Formula, Space group, Functional, Result
Sr2La2Cu3FeO10, Pbam, r2SCAN+U, electron occupation of the 5d subshell per lanthanum atom 1.2; barycentre of the filled part of the La 5d band referenced to the Fermi energy -3.05 eV; electron occupation of the 4f subshell per lanthanum atom 0.2; barycentre of the filled part of the La 4f band referenced to the Fermi energy -2.02 eV; electron occupation of the 3d subshell per copper atom 9.2; barycentre of the filled part of the Cu 3d band referenced to the Fermi energy -3.78 eV
Y2ScIn, P21/m, r2SCAN meta-GGA, electron occupation of the 4d subshell per yttrium atom 2.0; barycentre of the filled part of the Y 4d band referenced to the Fermi energy -1.27 eV; electron occupation of the 3d subshell per scandium atom 1.7; barycentre of the filled part of the Sc 3d band referenced to the Fermi energy -0.90 eV; electron occupation of the 5s subshell per indium atom 1.2; barycentre of the filled part of the In 5s band referenced to the Fermi energy -5.76 eV
Au3 Br1 Cl2 Rb6, C2/m, r2SCAN+rVV10, electron occupation of the 4p subshell per rubidium atom 6.0; Rb 4p-band center vs. VBM (occupied states) -9.87 eV; electron occupation of the 5d subshell per gold atom 10; Au 5d-band center vs. VBM (occupied states) -1.16 eV; electron occupation of the 4p subshell per bromine atom 5.8; Br 4p-band center vs. VBM (occupied states) -1.65 eV
Cs4CeAc3S8, R-3m, r2SCAN+rVV10, electron occupation of the 5f subshell per actinium atom 0.4; Ac 5f-band center vs. VBM (occupied states) -2.64 eV; electron occupation of the 3p subshell per sulfur atom 4.9; S 3p-band center vs. VBM (occupied states) -2.72 eV